C4H6DyFO6 (space group C2/m, monoclinic), (001) facet, terminated by half a layer of F, with 2 H beneath / r2SCAN+rVV10 / change in distance of the outermost F atoms from the slab midplane on relaxation 0.06 Å
stibnite (Sb2S3) / r2SCAN+rVV10 / energy above the ground-state hull 0.0 meV atom⁻¹ / cohesive energy per atom 3.28 eV per atom / crystallographic density Dx 4.56 g cm⁻³ / SOC-corrected formation energy -0.309 eV per atom; vs measured: cohesive energy 3.12 eV per atom (heats of formation), density 4610 kg/m³, formation enthalpy -158 kJ/mol (orthorhombic)
Pt2Si3 (space group P6_3/mmc, hexagonal), (10-10) facet, terminated by half a layer of Si, with PtSi beneath / r2SCAN / surface energy per unit area 1.14 J/m²
Cu2O (space group Pn-3m), Zn on Cu's site, in the growth that favours it most / r2SCAN with HSE06 band edges (remark: further charges may be stable) / formation energy E_f of the defect with charge +1 for a Fermi level at the top of the valence band 0.71 eV / formation energy E_f of the defect with charge 0 for a Fermi level at the top of the valence band 2.00 eV